First-principles data

formula  symmetry  method  theoretical energy band gap [eV]
Ag$_{2}$HgSCl$_{2}$  Cmc2$_{1}$  r2SCAN+rVV10  1.58
RbCeScCl$_{6}$  C2/c  r2SCAN+U  0.38